First-principles data

DD-r2SCAN gives Y on Al's site next to Y on Al's site in α-Al2O3 [R-3c] (in its lowest form at each charge) (remark: the supercell may bias an open shell's anisotropy; not checked against measurements) a lowest diagonal component of the elastic dipole tensor in its principal axes, for charge state -1 and a Fermi level at the valence band edge (positive if it swells the crystal) of 31.0 eV, a middle of the three eigenvalues of the elastic dipole P, charge state q = -1, Fermi level pinned at the VBM, P > 0 for expansion of 55.0 eV and a maximum eigenvalue of the elastic dipole tensor P_ij for q = -1 and E_F = E_VBM (positive = expansive) of 64.4 eV.
r2SCAN meta-GGA gives a complex of the O vacancy and In on the Hf site in monoclinic hafnium oxide (lowest-energy configuration for each charge state) (remark: not checked against measurements) a lowest diagonal component of the elastic dipole tensor in its principal axes, for charge state +1 and a Fermi level at the valence band edge (positive if it swells the crystal) of -1.6 eV, a middle of the three eigenvalues of the elastic dipole P, charge state q = +1, Fermi level pinned at the VBM, P > 0 for expansion of 2.9 eV and a maximum eigenvalue of the elastic dipole tensor P_ij for q = +1 and E_F = E_VBM (positive = expansive) of 5.2 eV.